compound  space group  system  functional  remark  result
ZrInZn2  I-4m2  -  HISS  -  density of states within about 0.2 eV of the Fermi energy 0.601 states/eV per atom; ⟨vF⟩ 5.462 10⁵ m/s
anti-ThCr2Si2-type Er2BiO2  I4/mmm  -  HSE  -  density of states within about 0.2 eV of the Fermi energy 0.097 states/eV per atom; spin polarisation near the Fermi level 0.47 %; largest on-site spin moment 2.966 μB
AuInSn2  P4/mmm  -  MS2  doubtful  density of states within about 0.2 eV of the Fermi energy 0.447 states/eV per atom; ⟨vF⟩ 8.362 10⁵ m/s
LaRu2Si2N  I4/mmm  +1.5% uniaxial strain along [110]  optB88-vdW  -  density of states within about 0.2 eV of the Fermi energy 0.246 states/eV per atom; strain-induced change in total energy 1.856 meV atom⁻¹; uniaxial stress (+ tensile, − compressive) 2.599 GPa